Relaxed structures from a DFT study of Hf in place of Ti at the head-to-tail 90° domain wall on (101) in tetragonal PbTiO3

They can include metastable forms and reference structures, such as a clean host or a free molecule. Learned potentials proposed many of the starting structures, and made any amorphous part.

The defect with the wall at one place (HfO156Pb52Ti51), relaxed in r2SCAN+rVV10:
260
Lattice="5.7218 7.7498 0 -5.7218 7.7498 0 2.3966 -0.0001 37.0891" pbc="T T T"
O 1.11 1.938 0.39
O -1.739 5.813 0.446
O 1.11 5.813 0.39
O 3.983 5.813 0.446
O -1.739 9.688 0.446
O 1.11 9.688 0.39
O 3.983 9.688 0.446
O 1.11 13.563 0.39
O -0.288 3.876 1.812
O -0.288 7.751 1.812
O 5.433 7.75 1.812
O -0.288 11.626 1.812
Ti -0.477 1.938 2.07
Ti -0.477 5.813 2.07
Ti -0.477 9.688 2.07
Ti -0.477 13.563 2.07
Pb 2.286 3.876 2.2
Pb -3.436 7.751 2.2
Pb 2.286 7.751 2.2
Pb 2.285 11.626 2.2
O 1.063 1.938 3.246
O 1.063 5.813 3.246
O 1.063 9.688 3.246
O 1.063 13.563 3.246
O -1.799 5.813 3.26
O 3.922 5.813 3.26
O -1.799 9.688 3.261
O 3.923 9.688 3.261
O 2.381 3.876 4.662
O -3.34 7.751 4.662
O 2.381 7.751 4.662
O 2.382 11.626 4.662
Ti -3.588 5.813 4.931
Ti 2.134 5.813 4.93
Ti -3.588 9.688 4.931
Ti 2.134 9.688 4.931
Pb -0.843 3.876 5.042
Pb -0.843 7.751 5.042
Pb 4.879 7.751 5.042
Pb -0.843 11.626 5.042
O 0.824 1.938 6.108
O -2.028 5.813 6.101
O 0.824 5.813 6.107
O 3.694 5.813 6.101
O -2.028 9.688 6.101
O 0.824 9.689 6.108
O 3.694 9.688 6.101
O 0.825 13.563 6.109
O -0.72 3.876 7.524
O -0.72 7.751 7.524
O 5.001 7.75 7.524
O -0.721 11.626 7.524
Ti -0.975 5.813 7.784
Ti 4.745 5.813 7.786
Ti -0.976 9.688 7.786
Ti 4.746 9.688 7.786
Pb 1.768 3.875 7.907
Pb -3.955 7.75 7.908
Pb 1.768 7.752 7.907
Pb 1.767 11.626 7.908
O 0.591 1.937 8.957
O -2.281 5.813 8.966
O 0.592 5.813 8.954
O 3.437 5.813 8.965
O -2.283 9.687 8.967
O 0.591 9.689 8.957
O 3.439 9.69 8.967
O 0.589 13.563 8.959
O 1.893 3.874 10.381
O -3.829 7.75 10.382
O 1.893 7.752 10.381
O 1.892 11.626 10.382
Ti 1.636 1.937 10.646
Ti 1.639 5.813 10.641
Ti 1.636 9.69 10.646
Ti 1.634 13.563 10.647
Pb -1.341 3.877 10.758
Pb -1.341 7.749 10.758
Pb 4.381 7.751 10.764
Pb -1.341 11.625 10.764
O 0.327 1.938 11.824
O -2.517 5.813 11.812
O 0.331 5.813 11.819
O 3.208 5.813 11.809
O -2.518 9.688 11.815
O 0.327 9.688 11.824
O 3.203 9.688 11.815
O 0.331 13.563 11.83
O -1.213 3.876 13.236
O -1.213 7.751 13.236
O 4.506 7.752 13.241
O -1.215 11.625 13.241
Ti -1.472 5.813 13.498
Ti 4.254 5.813 13.5
Ti -1.463 9.683 13.497
Ti 4.259 9.693 13.497
Pb 1.275 3.873 13.612
Pb -4.45 7.744 13.636
Pb 1.275 7.754 13.612
Pb 1.272 11.632 13.636
O 0.097 1.932 14.673
O -2.777 5.813 14.682
O 0.098 5.813 14.658
O 2.937 5.813 14.664
O -2.768 9.687 14.687
O 0.097 9.695 14.673
O 2.954 9.689 14.687
O 0.091 13.563 14.687
O 1.409 3.87 16.08
O -4.336 7.744 16.106
O 1.409 7.756 16.08
O 1.386 11.633 16.106
Ti 1.144 5.813 16.342
Ti 1.155 1.94 16.37
Pb 3.884 7.813 16.428
Ti 1.155 9.687 16.37
Pb -1.837 11.563 16.428
Ti 1.138 13.563 16.389
Pb -1.831 7.737 16.484
Pb 3.89 11.639 16.484
O -0.155 1.97 17.543
O -3.019 5.813 17.544
O -0.162 5.813 17.53
O 2.7 5.814 17.477
O -3.003 9.671 17.537
O -0.155 9.657 17.543
O 2.718 9.705 17.537
O -0.178 13.563 17.577
O 4.077 7.832 18.935
O -1.645 11.544 18.934
O -1.68 7.74 18.953
O 4.042 11.636 18.953
Ti -1.887 5.813 19.24
Hf 3.877 5.813 19.191
Ti -1.876 9.667 19.244
Ti 3.845 9.709 19.244
Pb 0.84 3.885 19.358
Pb 0.84 7.741 19.358
Pb 6.645 7.803 19.369
Pb 0.923 11.572 19.369
O 2.505 1.936 20.434
O -0.363 5.813 20.388
O 5.489 5.813 20.445
O -0.33 9.671 20.394
O 2.505 9.69 20.434
O 5.392 9.705 20.394
O 2.527 13.563 20.446
O 2.415 5.814 20.512
O 1.005 3.871 21.826
O 1.004 7.755 21.826
O 6.768 7.762 21.817
O 1.046 11.614 21.817
Ti 1.02 1.943 22.088
Ti 1.075 5.812 22.06
Ti 1.02 9.682 22.088
Ti 1 13.562 22.071
Pb 3.863 3.831 22.226
Pb -1.851 7.701 22.199
Pb 3.863 7.792 22.225
Pb 3.87 11.673 22.199
O 2.451 1.965 23.241
O 2.451 9.661 23.241
O 2.463 13.563 23.231
O -0.444 5.813 23.251
O 2.438 5.813 23.274
O 5.306 5.813 23.274
O -0.426 9.706 23.267
O 5.296 9.67 23.267
O 3.914 3.878 24.652
O 3.914 7.748 24.652
O -1.809 7.756 24.65
O 3.912 11.62 24.65
Ti -1.578 5.812 24.898
Ti 4.131 5.813 24.924
Ti -1.591 9.683 24.925
Ti 4.13 9.692 24.925
Pb 1.372 3.879 25.038
Pb 1.372 7.746 25.038
Pb 7.101 7.739 25.034
Pb 1.379 11.636 25.034
O 2.583 1.94 26.093
O -0.271 5.813 26.094
O 2.588 5.813 26.102
O 5.45 5.813 26.105
O -0.275 9.685 26.106
O 2.583 9.685 26.093
O 5.447 9.69 26.106
O 2.58 13.563 26.083
O 1.268 3.876 27.514
O 1.268 7.749 27.514
O 6.991 7.75 27.508
O 1.269 11.625 27.508
Ti 1.52 1.938 27.776
Ti 1.522 5.813 27.78
Ti 1.52 9.687 27.776
Ti 1.522 13.562 27.77
Pb 4.499 3.875 27.896
Pb -1.225 7.747 27.894
Pb 4.499 7.75 27.896
Pb 4.497 11.628 27.894
O -0.045 5.813 28.947
O 5.68 5.813 28.946
O -0.044 9.688 28.947
O 5.678 9.687 28.947
O 2.828 1.937 28.955
O 2.829 5.813 28.961
O 2.828 9.688 28.955
O 2.83 13.563 28.951
O 4.375 3.875 30.372
O -1.347 7.75 30.37
O 4.375 7.75 30.371
O 4.375 11.625 30.37
Ti -1.093 5.813 30.635
Ti 4.63 5.813 30.633
Ti -1.093 9.687 30.634
Ti 4.629 9.688 30.634
Pb 7.609 7.75 30.75
Pb 1.887 11.625 30.75
Pb 1.888 3.875 30.751
Pb 1.888 7.75 30.751
O 3.062 1.937 31.803
O 0.218 5.813 31.812
O 3.063 5.813 31.805
O 5.94 5.813 31.812
O 0.218 9.687 31.812
O 3.062 9.688 31.803
O 5.94 9.688 31.812
O 3.062 13.563 31.802
O 1.76 3.875 33.228
O 1.76 7.75 33.228
O 7.481 7.75 33.227
O 1.759 11.625 33.227
Ti 2.001 1.938 33.491
Ti 2.001 5.813 33.491
Ti 2.001 9.688 33.491
Ti 2 13.563 33.491
Pb 4.987 3.875 33.601
Pb -0.735 7.75 33.602
Pb 4.987 7.75 33.601
Pb 4.987 11.625 33.602
O 3.318 1.937 34.673
O 0.44 5.813 34.656
O 3.318 5.813 34.673
O 6.161 5.813 34.656
O 0.44 9.688 34.656
O 3.318 9.688 34.673
O 6.161 9.688 34.656
O 3.318 13.563 34.672
O 4.841 3.875 36.065
O -0.88 7.75 36.065
O 4.841 7.75 36.065
O 4.841 11.625 36.065
Ti -0.705 5.813 36.343
Ti 5.016 5.813 36.344
Ti -0.706 9.688 36.344
Ti 5.016 9.688 36.344
Pb 2.271 3.876 36.429
Pb 2.271 7.751 36.429
Pb 7.993 7.75 36.429
Pb 2.271 11.625 36.429

The defect with the wall at one place (HfO156Pb52Ti51), relaxed in r2SCAN+rVV10:
260
Lattice="5.7218 7.7498 0 -5.7218 7.7498 0 2.1353 -0.0001 37.0891" pbc="T T T"
O 1.105 1.938 0.388
O -1.744 5.813 0.444
O 1.105 5.813 0.388
O 3.978 5.813 0.444
O -1.744 9.688 0.444
O 1.105 9.688 0.388
O 3.978 9.688 0.444
O 1.105 13.563 0.388
O -0.294 3.876 1.81
O -0.294 7.751 1.81
O 5.428 7.75 1.81
O -0.294 11.626 1.81
Ti -0.483 1.938 2.067
Ti -0.483 5.813 2.067
Ti -0.483 9.688 2.067
Ti -0.483 13.563 2.067
Pb 2.28 3.876 2.196
Pb -3.442 7.751 2.195
Pb 2.28 7.751 2.196
Pb 2.28 11.626 2.195
O 1.057 1.938 3.244
O 1.057 5.813 3.243
O 1.057 9.688 3.244
O 1.057 13.563 3.244
O -1.805 5.813 3.258
O 3.917 5.813 3.258
O -1.805 9.688 3.258
O 3.917 9.688 3.258
O 2.375 3.876 4.66
O -3.346 7.751 4.66
O 2.375 7.751 4.66
O 2.375 11.626 4.66
Ti -3.595 5.813 4.927
Ti 2.126 5.813 4.927
Ti -3.595 9.688 4.927
Ti 2.126 9.688 4.927
Pb -0.851 3.876 5.037
Pb -0.851 7.751 5.037
Pb 4.871 7.751 5.038
Pb -0.851 11.626 5.037
O 0.817 1.938 6.106
O -2.035 5.813 6.098
O 0.817 5.813 6.105
O 3.687 5.813 6.098
O -2.035 9.688 6.098
O 0.817 9.689 6.106
O 3.687 9.688 6.098
O 0.818 13.563 6.106
O -0.728 3.875 7.521
O -0.728 7.751 7.521
O 4.993 7.75 7.522
O -0.729 11.626 7.522
Ti -0.985 5.813 7.78
Ti 4.735 5.813 7.782
Ti -0.986 9.688 7.782
Ti 4.736 9.688 7.782
Pb 1.758 3.875 7.902
Pb -3.965 7.75 7.903
Pb 1.758 7.752 7.902
Pb 1.757 11.626 7.903
O 0.582 1.937 8.954
O -2.29 5.813 8.963
O 0.583 5.813 8.951
O 3.428 5.813 8.962
O -2.292 9.687 8.963
O 0.582 9.689 8.954
O 3.43 9.69 8.964
O 0.58 13.563 8.956
O 1.883 3.874 10.379
O -3.839 7.75 10.38
O 1.883 7.752 10.379
O 1.883 11.627 10.38
Ti 1.625 1.937 10.642
Ti 1.628 5.813 10.637
Ti 1.625 9.69 10.642
Ti 1.623 13.563 10.643
Pb -1.353 3.877 10.753
Pb -1.353 7.75 10.753
Pb 4.369 7.751 10.758
Pb -1.352 11.625 10.758
O 0.317 1.938 11.822
O -2.528 5.813 11.808
O 0.32 5.813 11.816
O 3.197 5.813 11.804
O -2.529 9.688 11.811
O 0.317 9.689 11.822
O 3.193 9.688 11.811
O 0.32 13.563 11.828
O -1.224 3.876 13.233
O -1.224 7.751 13.233
O 4.495 7.752 13.238
O -1.227 11.625 13.238
Ti -1.485 5.813 13.492
Ti 4.241 5.813 13.495
Ti -1.476 9.683 13.493
Ti 4.246 9.693 13.493
Pb 1.263 3.872 13.608
Pb -4.463 7.744 13.632
Pb 1.262 7.754 13.608
Pb 1.259 11.633 13.632
O 0.084 1.931 14.671
O -2.788 5.813 14.678
O 0.085 5.813 14.655
O 2.924 5.813 14.658
O -2.781 9.686 14.682
O 0.084 9.696 14.671
O 2.941 9.69 14.682
O 0.076 13.563 14.687
O 1.395 3.869 16.077
O -4.348 7.743 16.104
O 1.395 7.757 16.077
O 1.374 11.634 16.104
Ti 1.126 5.813 16.337
Ti 1.138 1.939 16.366
Pb 3.87 7.808 16.424
Ti 1.138 9.687 16.366
Pb -1.851 11.568 16.424
Ti 1.118 13.563 16.388
Pb -1.846 3.891 16.479
Pb -1.846 7.735 16.479
O -0.166 1.966 17.543
O -3.032 5.813 17.542
O -0.174 5.813 17.528
O 2.685 5.813 17.467
O -3.015 9.669 17.531
O -0.166 9.66 17.543
O 2.707 9.707 17.531
O -0.193 13.563 17.577
O 4.055 7.831 18.937
O -1.667 11.545 18.937
O -1.693 3.888 18.954
O -1.693 7.738 18.954
Ti -1.927 5.813 19.235
Hf 3.822 5.813 19.197
Ti -1.917 9.665 19.23
Ti 3.805 9.711 19.23
Pb 0.803 3.887 19.368
Pb 0.803 7.738 19.368
Pb 6.595 7.801 19.376
Pb 0.873 11.574 19.376
O 2.481 1.927 20.412
O -0.387 5.813 20.404
O -0.357 9.672 20.408
O 2.481 9.699 20.412
O 5.365 9.704 20.408
O 2.494 13.563 20.43
O 2.372 5.814 20.511
O 5.44 5.813 20.451
O 0.954 3.866 21.837
O 0.953 7.76 21.837
O 6.706 7.757 21.83
O 0.984 11.619 21.83
Ti 0.792 1.935 22.111
Ti 0.836 5.813 22.08
Ti 0.792 9.691 22.111
Ti 0.797 13.563 22.108
Pb 3.527 3.857 22.208
Pb -2.162 7.73 22.195
Pb 3.527 7.768 22.208
Pb 3.56 11.645 22.195
O 2.311 1.952 23.239
O 2.311 9.674 23.239
O 2.331 13.563 23.239
O -0.565 5.813 23.284
O 2.3 5.813 23.268
O 5.165 5.813 23.307
O -0.567 9.7 23.301
O 5.155 9.676 23.302
O 3.703 3.878 24.663
O 3.703 7.748 24.663
O -2.014 7.754 24.66
O 3.708 11.621 24.66
Ti -1.832 5.813 24.9
Ti 3.88 5.813 24.924
Ti -1.846 9.688 24.926
Ti 3.876 9.687 24.926
Pb 1.101 3.884 25.047
Pb 1.101 7.742 25.047
Pb 6.833 7.745 25.05
Pb 1.111 11.63 25.05
O 2.345 1.938 26.098
O -0.507 5.813 26.099
O 2.348 5.813 26.105
O 5.211 5.813 26.113
O -0.515 9.689 26.112
O 2.345 9.688 26.098
O 5.207 9.686 26.112
O 2.348 13.563 26.091
O 1.018 3.876 27.511
O 1.018 7.75 27.511
O 6.742 7.75 27.509
O 1.02 11.625 27.509
Ti 1.261 1.939 27.777
Ti 1.264 5.813 27.779
Ti 1.261 9.686 27.777
Ti 1.265 13.563 27.772
Pb 4.24 3.876 27.889
Pb -1.484 7.748 27.887
Pb 4.24 7.749 27.89
Pb 4.237 11.627 27.887
O -0.298 5.813 28.947
O 5.427 5.813 28.949
O -0.297 9.688 28.949
O 5.425 9.687 28.949
O 2.572 1.938 28.956
O 2.573 5.813 28.96
O 2.572 9.688 28.956
O 2.574 13.563 28.953
O 4.116 3.875 30.372
O -1.607 7.75 30.369
O 4.116 7.75 30.372
O 4.115 11.625 30.369
Ti -1.354 5.813 30.632
Ti 4.37 5.813 30.632
Ti -1.353 9.687 30.632
Ti 4.369 9.688 30.632
Pb 1.628 3.876 30.749
Pb 1.628 7.75 30.749
Pb 7.349 7.75 30.748
Pb 1.627 11.625 30.748
O 2.801 1.937 31.803
O -0.044 5.813 31.811
O 2.801 5.813 31.804
O 5.679 5.813 31.813
O -0.044 9.687 31.812
O 2.801 9.688 31.803
O 5.678 9.688 31.812
O 2.801 13.563 31.802
O 1.496 3.875 33.227
O 1.496 7.75 33.227
O 7.218 7.75 33.226
O 1.496 11.625 33.226
Ti 1.737 1.938 33.489
Ti 1.738 5.813 33.489
Ti 1.737 9.688 33.489
Ti 1.737 13.563 33.488
Pb 4.724 3.875 33.597
Pb -0.998 7.75 33.598
Pb 4.723 7.75 33.597
Pb 4.724 11.626 33.598
O 3.053 1.938 34.672
O 0.175 5.813 34.654
O 3.054 5.813 34.672
O 5.897 5.813 34.654
O 0.175 9.688 34.654
O 3.053 9.688 34.672
O 5.897 9.688 34.654
O 3.053 13.563 34.671
O 4.575 3.875 36.064
O -1.147 7.75 36.063
O 4.575 7.75 36.064
O 4.575 11.625 36.064
Ti -0.971 5.813 36.34
Ti 4.751 5.813 36.34
Ti -0.971 9.688 36.34
Ti 4.751 9.688 36.34
Pb 2.007 3.875 36.425
Pb 2.007 7.751 36.425
Pb 7.729 7.75 36.425
Pb 2.007 11.626 36.425

The defect with the wall at one place (HfO156Pb52Ti51), relaxed in r2SCAN+rVV10:
260
Lattice="5.7218 7.7498 0 -5.7218 7.7498 0 2.6089 -0.0001 37.0891" pbc="T T T"
O 1.315 1.938 0.392
O -1.535 5.813 0.448
O 1.315 5.813 0.392
O 4.187 5.813 0.448
O -1.535 9.688 0.448
O 1.315 9.688 0.392
O 4.187 9.688 0.448
O 1.315 13.563 0.392
O -0.085 3.876 1.814
O -0.085 7.751 1.814
O 5.637 7.75 1.814
O -0.085 11.626 1.814
Ti -0.274 1.938 2.07
Ti -0.274 5.813 2.07
Ti -0.274 9.688 2.07
Ti -0.274 13.563 2.07
Pb 2.489 3.876 2.199
Pb -3.233 7.75 2.199
Pb 2.489 7.751 2.199
Pb 2.489 11.626 2.199
O 1.266 1.938 3.247
O 1.266 5.813 3.247
O 1.266 9.688 3.247
O 1.266 13.563 3.247
O -1.596 5.813 3.262
O 4.126 5.813 3.261
O -1.596 9.688 3.262
O 4.126 9.688 3.262
O 2.583 3.876 4.663
O -3.139 7.75 4.663
O 2.583 7.751 4.663
O 2.583 11.626 4.663
Ti -3.388 5.813 4.93
Ti 2.333 5.813 4.93
Ti -3.388 9.688 4.93
Ti 2.333 9.688 4.93
Pb -0.643 3.875 5.04
Pb -0.644 7.751 5.04
Pb 5.078 7.751 5.04
Pb -0.644 11.625 5.04
O 1.025 1.938 6.109
O -1.828 5.813 6.101
O 1.024 5.813 6.108
O 3.894 5.813 6.101
O -1.828 9.688 6.101
O 1.024 9.688 6.109
O 3.894 9.688 6.101
O 1.025 13.563 6.109
O -0.522 3.875 7.525
O -0.522 7.751 7.525
O 5.199 7.75 7.525
O -0.523 11.626 7.525
Ti -0.781 1.938 7.785
Ti -0.78 5.813 7.784
Ti -0.781 9.688 7.785
Ti -0.782 13.563 7.785
Pb 1.963 3.875 7.905
Pb -3.76 7.75 7.905
Pb 1.963 7.751 7.905
Pb 1.962 11.626 7.905
O 0.787 1.937 8.957
O -2.086 5.813 8.966
O 0.788 5.813 8.955
O 3.633 5.813 8.965
O -2.087 9.687 8.966
O 0.786 9.689 8.957
O 3.635 9.689 8.966
O 0.785 13.563 8.958
O 2.086 3.874 10.382
O -3.636 7.75 10.383
O 2.086 7.752 10.382
O 2.086 11.626 10.383
Ti 1.827 1.937 10.644
Ti 1.83 5.813 10.641
Ti 1.827 9.689 10.644
Ti 1.826 13.563 10.645
Pb -1.151 3.877 10.756
Pb -1.151 7.749 10.756
Pb 4.571 7.75 10.76
Pb -1.151 11.626 10.76
O 0.519 1.939 11.825
O -2.325 5.813 11.812
O 0.523 5.813 11.82
O 3.4 5.813 11.808
O -2.326 9.688 11.813
O 0.519 9.687 11.825
O 3.396 9.688 11.813
O 0.522 13.563 11.828
O -1.025 3.877 13.237
O -1.025 7.749 13.237
O 4.697 7.752 13.24
O -1.025 11.624 13.24
Ti -1.284 5.813 13.498
Ti 4.445 5.813 13.499
Ti -1.274 9.683 13.494
Ti 4.448 9.693 13.494
Pb 1.461 3.874 13.611
Pb -4.263 7.747 13.629
Pb 1.461 7.752 13.611
Pb 1.459 11.629 13.629
O 0.285 1.934 14.673
O -2.593 5.813 14.68
O 0.285 5.813 14.663
O 3.126 5.813 14.664
O -2.581 9.689 14.683
O 0.285 9.692 14.673
O 3.141 9.687 14.683
O 0.282 13.563 14.682
O 1.6 3.871 16.081
O -4.146 7.745 16.1
O 1.6 7.755 16.081
O 1.576 11.631 16.1
Ti 1.343 5.813 16.345
Ti 1.35 1.939 16.37
Pb 4.077 7.817 16.416
Ti 1.35 9.687 16.37
Pb -1.645 11.559 16.417
Ti 1.346 13.563 16.377
Pb -1.634 3.885 16.474
Pb -1.634 7.741 16.474
O 0.036 1.973 17.547
O -2.822 5.813 17.532
O 0.035 5.813 17.54
O 2.897 5.813 17.478
O -2.812 9.669 17.527
O 0.036 9.653 17.547
O 2.91 9.707 17.527
O 0.028 13.563 17.573
O -1.479 3.888 18.935
O -1.479 7.738 18.936
O 4.279 7.837 18.919
O -1.443 11.539 18.919
Ti -1.634 5.813 19.226
Hf 4.145 5.813 19.168
Ti -1.62 9.667 19.235
Ti 4.101 9.709 19.235
Pb 1.105 3.885 19.343
Pb 1.105 7.741 19.343
Pb 6.917 7.797 19.36
Pb 1.195 11.579 19.36
O 2.721 1.933 20.429
O -0.145 5.813 20.37
O 5.718 5.813 20.445
O -0.121 9.661 20.373
O 2.721 9.693 20.429
O 5.601 9.715 20.373
O 2.743 13.563 20.434
O 2.654 5.813 20.484
O 1.264 3.875 21.824
O 1.264 7.751 21.824
O 7.017 7.768 21.815
O 1.295 11.608 21.815
Ti 1.448 13.563 22.049
Ti 1.478 1.954 22.078
Ti 1.504 5.813 22.064
Ti 1.478 9.672 22.078
Pb -1.296 3.904 22.202
Pb -1.296 7.722 22.202
Pb 4.45 7.77 22.22
Pb -1.272 11.606 22.22
O -0.09 5.813 23.242
O -0.069 9.697 23.248
O 5.653 9.679 23.249
O 2.794 13.563 23.246
O 2.801 1.959 23.263
O 2.796 5.813 23.285
O 5.66 5.813 23.256
O 2.801 9.667 23.263
O 4.334 3.877 24.663
O 4.334 7.749 24.663
O -1.396 7.754 24.662
O 4.326 11.622 24.662
Ti -1.143 5.813 24.918
Ti 4.574 5.813 24.934
Ti -1.147 9.685 24.933
Ti 4.575 9.691 24.933
Pb 1.83 3.879 25.043
Pb -3.89 7.741 25.034
Pb 1.83 7.747 25.043
Pb 1.832 11.636 25.034
O 3.016 1.942 26.102
O 0.163 5.813 26.103
O 3.019 5.813 26.11
O 5.887 5.813 26.111
O 0.163 9.684 26.111
O 3.016 9.684 26.102
O 5.885 9.692 26.111
O 3.009 13.563 26.094
O 1.702 3.877 27.526
O 1.702 7.749 27.526
O 7.424 7.751 27.52
O 1.703 11.625 27.52
Ti 1.957 1.938 27.781
Ti 1.958 5.813 27.787
Ti 1.956 9.688 27.781
Ti 1.956 13.563 27.779
Pb -0.787 3.877 27.901
Pb -0.787 7.749 27.901
Pb 4.936 7.752 27.902
Pb -0.786 11.624 27.902
O 3.262 1.937 28.965
O 0.387 5.813 28.954
O 3.263 5.813 28.971
O 6.11 5.813 28.953
O 0.388 9.688 28.954
O 3.262 9.689 28.965
O 6.109 9.688 28.954
O 3.262 13.563 28.961
O 4.804 3.875 30.378
O -0.918 7.75 30.378
O 4.804 7.751 30.378
O 4.804 11.626 30.378
Ti -0.665 5.813 30.639
Ti 5.056 5.813 30.638
Ti -0.665 9.688 30.638
Ti 5.057 9.689 30.638
Pb 2.316 3.875 30.754
Pb -3.406 7.75 30.752
Pb 2.316 7.751 30.754
Pb 2.315 11.626 30.752
O 3.489 1.938 31.809
O 0.645 5.813 31.818
O 3.489 5.813 31.811
O 6.367 5.813 31.817
O 0.645 9.688 31.818
O 3.489 9.688 31.809
O 6.367 9.688 31.818
O 3.488 13.563 31.808
O 2.182 3.875 33.233
O 2.182 7.751 33.233
O 7.903 7.75 33.231
O 2.181 11.626 33.232
Ti 2.422 1.938 33.493
Ti 2.423 5.813 33.493
Ti 2.422 9.688 33.493
Ti 2.422 13.563 33.493
Pb -0.312 3.875 33.603
Pb -0.312 7.751 33.602
Pb 5.409 7.75 33.602
Pb -0.313 11.625 33.602
O 3.738 1.938 34.677
O 0.859 5.813 34.659
O 3.738 5.813 34.678
O 6.581 5.813 34.659
O 0.86 9.688 34.659
O 3.738 9.688 34.677
O 6.581 9.688 34.659
O 3.738 13.563 34.676
O 5.258 3.876 36.068
O -0.464 7.75 36.068
O 5.258 7.75 36.068
O 5.258 11.625 36.068
Ti -0.287 5.813 36.344
Ti 5.434 5.813 36.344
Ti -0.288 9.688 36.344
Ti 5.434 9.688 36.344
Pb 2.691 3.875 36.428
Pb -3.031 7.75 36.428
Pb 2.691 7.75 36.428
Pb 2.691 11.626 36.428
